Calculated properties

Ti3Ir [#71], neutral Ir monovacancy (VIr), 36-atom simulation cell | HSE06 hybrid DFT | density of states within about 0.4 eV of the Fermi level: 0.745 states/eV per atom
CrB-type MnB, substitutional Rh impurity at the Mn site (RhMn), 1-in-12 replacement | HSE06 hybrid DFT | density of states within about 0.4 eV of the Fermi level: 0.255 states/eV per atom | spin polarisation near the Fermi level: -23.12 % | net spin moment of the cell: 33.19 μB | largest spin moment on one atom: 3.276 μB
NbCo3Ni3Al [Amm2] | HSE06 hybrid DFT | density of states within about 0.4 eV of the Fermi level: 0.375 states/eV per atom | spin polarisation near the Fermi level: -23.38 % | largest spin moment on one atom: 1.918 μB
Y8As4PSe3 [R-3m], neutral O interstitial, 32-atom cell | DFT-LDA | density of states within about 0.4 eV of the Fermi level: 0.232 states/eV per atom
Ti2InN [#166], substitutional Ga impurity at the In site (GaIn), 1-in-7 replacement | HSEsol | density of states within about 0.4 eV of the Fermi level: 0.344 states/eV per atom
Sc2Pt10SbAs [I4/mmm] | vdW-DF3-opt1 (remark: doubtful: the average over energy may be far from the value at the Fermi level itself, and can even change the other way) | density of states within about 0.4 eV of the Fermi level: 0.238 states/eV per atom
Sr3Ag9In2 [#12] | HSE06 hybrid DFT | density of states within about 0.4 eV of the Fermi level: 0.373 states/eV per atom
AuGa2Se4 [#111], neutral antisite Ga on the Au sublattice (GaAu), 28-atom simulation cell | DFT (PBEsol) | density of states within about 0.4 eV of the Fermi level: 0.328 states/eV per atom
GaAlBi2 [#160], substitutional Sb impurity at the Bi site (SbBi) (next to 3 Al and 1 Ga), 1-in-14 replacement | HSE06 hybrid DFT | density of states within about 0.4 eV of the Fermi level: 0.049 states/eV per atom
TaW3S3Se5 [#8], neutral antisite Ta on the W sublattice (TaW) (next to 1 S and 5 Se), 24-atom simulation cell | HISS | density of states within about 0.4 eV of the Fermi level: 0.315 states/eV per atom
PtPbAsO6 [#149] | r²SCAN+rVV10 | density of states within about 0.4 eV of the Fermi level: 0.276 states/eV per atom
ScPdCu4 [#216] | HSE06 hybrid DFT | density of states within about 0.4 eV of the Fermi level: 0.440 states/eV per atom
Hf2Pt3Se5Te5 [Cm], As substituting for Se (site 1 of 5), 1 in 10 | DFT-LDA | density of states within about 0.4 eV of the Fermi level: 0.215 states/eV per atom
La2PtAl6Si4 [#166] | mBEEF | density of states within about 0.4 eV of the Fermi level: 0.271 states/eV per atom
Hf3ZrCN3 [#221], neutral N monovacancy (VN), 32-atom simulation cell | r2SCAN meta-GGA | density of states within about 0.4 eV of the Fermi level: 0.288 states/eV per atom
AlB2 [#191] | DFT-LDA | density of states within about 0.4 eV of the Fermi level: 0.111 states/eV per atom
BaSr2SnN [#10], substitutional Y impurity at the Ba site (YBa), 1-in-6 replacement | DFT (PBEsol) | density of states within about 0.4 eV of the Fermi level: 0.842 states/eV per atom
Ta2WGe6 [#21] | r²SCAN+rVV10 | density of states within about 0.4 eV of the Fermi level: 0.292 states/eV per atom
HfPd6Ag [P4/mmm], Pt substituting for Pd (next to 4 Ag and 8 Pd), 1 in 24 | r2SCAN meta-GGA | density of states within about 0.4 eV of the Fermi level: 0.727 states/eV per atom
Sr3Ag2Zn2P4 [#164] | HSE06 hybrid DFT | density of states within about 0.4 eV of the Fermi level: 0.020 states/eV per atom
IrIn3 [Cmcm], neutral In vacancy (3-fold site), 24-atom cell | r²SCAN+SOC | density of states within about 0.4 eV of the Fermi level: 0.418 states/eV per atom
Y2Pt4Al3Ge [#115], neutral Ge self-interstitial (Ge_i), 30-atom simulation cell | DFT (PBEsol) | density of states within about 0.4 eV of the Fermi level: 0.465 states/eV per atom
RuIrNi2Al4 [R-3m], Cu substituting for Ir, 1 in 4 | DFT (PBEsol) | density of states within about 0.4 eV of the Fermi level: 0.446 states/eV per atom
Mn5Si3 [#193], substitutional Fe impurity at the Mn site (FeMn) (15-fold site), 1-in-20 replacement | DFT-LDA | density of states within about 0.4 eV of the Fermi level: 1.174 states/eV per atom
Ir7Pt [Fm-3m], neutral Ir vacancy (next to 12 Ir), 32-atom cell | DFT (PBEsol) | density of states within about 0.4 eV of the Fermi level: 1.094 states/eV per atom
SrZn4Ge3 [#123] | optB88-vdW | density of states within about 0.4 eV of the Fermi level: 0.222 states/eV per atom
Co4CuAg5Al4 [#2] | DFT (PBEsol) | density of states within about 0.4 eV of the Fermi level: 0.757 states/eV per atom
ScZr2InN [#123], neutral Sc monovacancy (VSc), 30-atom simulation cell | DFT (PBEsol) | density of states within about 0.4 eV of the Fermi level: 0.589 states/eV per atom
1T-PtTe2, substitutional Sb impurity at the Pt site (SbPt), 1-in-9 replacement | HSE06 hybrid DFT | density of states within about 0.4 eV of the Fermi level: 0.288 states/eV per atom
PtPd6Ag [Fm-3m], Fe substituting for Pd, 1 in 24 | vdW-DF-C09 (remark: doubtful) | density of states within about 0.4 eV of the Fermi level: 1.254 states/eV per atom | net spin moment of the cell: 6.044 μB
Ga3AlN3As [Pm], In substituting for Ga (site 4 of 6), 1 in 12 | HSE06 hybrid DFT | density of states within about 0.4 eV of the Fermi level: 0.030 states/eV per atom
2H-NbS2 [#194] | DFT-LDA | density of states within about 0.4 eV of the Fermi level: 0.732 states/eV per atom